* trigonal V2Se3 in P-31c: vdW-DF density of electronic states g(E) within roughly 0.4 eV on either side of the Fermi level 0.787 states/eV per atom, spin polarisation in the vicinity of the Fermi level 94.31 %, maximum spin magnetic moment on a single atom 2.054 Bohr magnetons